Simulation summary

DFT-PBE gives Ag2BrCl (P4/mmm, #123) a highest zone-centre vibration of the computed cell of 140.6 cm⁻¹ and an energy of mixing from AgCl and AgBr in the Fm-3m structure of 4.225 meV/atom. HSE06@PBE gives a 2D sheet of 2H-WTe2 (number of layers: 2) an ionization potential of 4.70 eV.